DFT results

Negative charge carriers (e⁻) in wurtzite boron monophosphide was studied in HSE06 + SOC, where its highest power factor over relaxation time (with a coefficient of at least 100 microvolt per K, 300 K) equals 5.5 ×10¹⁰ W/(m K² s) and its highest power factor over relaxation time (with a coefficient of at least 100 microvolt per K, 600 K) equals 56 ×10¹⁰ W/(m K² s).
Negative charge carriers (e⁻) in ordered Hg0.5Zn0.5Se (space group Pmn2_1, #31) was studied in HSE06 + SOC, where its highest power factor over relaxation time (300 K) equals 1.1 ×10¹⁰ W/(m K² s), its highest power factor over relaxation time (600 K) equals 3.0 ×10¹⁰ W/(m K² s) and its highest power factor over relaxation time (900 K) equals 5.5 ×10¹⁰ W/(m K² s).
Within HSE06 + SOC, holes in MoSBr (space group F-43m) (remark: The holes are so heavy that they may hop rather than move in bands, which the calculation assumes) is found to have a highest power factor over relaxation time (300 K) of 5.1 ×10¹⁰ W/(m K² s), a highest power factor over relaxation time (600 K) of 5.4 ×10¹⁰ W/(m K² s) and a highest power factor over relaxation time (900 K) of 5.8 ×10¹⁰ W/(m K² s).
Within HSE06 + SOC, negative charge carriers (e⁻) in Ba2Ge5Si3O18 (space group P-6, #174) is found to have a highest power factor over relaxation time (300 K) of 2.8 ×10¹⁰ W/(m K² s), a highest power factor over relaxation time (600 K) of 7.6 ×10¹⁰ W/(m K² s) and a highest power factor over relaxation time (900 K) of 13 ×10¹⁰ W/(m K² s).
Negative charge carriers (e⁻) in BiCuSCl2 (space group Cmcm, #63) was studied in HSE06 + SOC, where its highest power factor over relaxation time (300 K) equals 7.7 ×10¹⁰ W/(m K² s), its highest power factor over relaxation time (600 K) equals 18 ×10¹⁰ W/(m K² s) and its highest power factor over relaxation time (900 K) equals 26 ×10¹⁰ W/(m K² s).
Within HSE06 + SOC, positive charge carriers (holes) in calcium hydride iodide (space group P4/nmm, #129) is found to have a highest power factor over relaxation time (300 K) of 5.0 ×10¹⁰ W/(m K² s), a highest power factor over relaxation time (600 K) of 15 ×10¹⁰ W/(m K² s) and a highest power factor over relaxation time (900 K) of 32 ×10¹⁰ W/(m K² s).
Within r²SCAN + SOC, negative charge carriers (e⁻) in double perovskite Ba2LuSbO6 is found to have a highest power factor over relaxation time (300 K) of 2.5 ×10¹⁰ W/(m K² s), a highest power factor over relaxation time (600 K) of 9.7 ×10¹⁰ W/(m K² s) and a highest power factor over relaxation time (900 K) of 23 ×10¹⁰ W/(m K² s).
Within r²SCAN + SOC, electrons in BiInF6 (space group R-3) is found to have a highest power factor over relaxation time (300 K) of 16 ×10¹⁰ W/(m K² s), a highest power factor over relaxation time (600 K) of 33 ×10¹⁰ W/(m K² s) and a highest power factor over relaxation time (900 K) of 38 ×10¹⁰ W/(m K² s).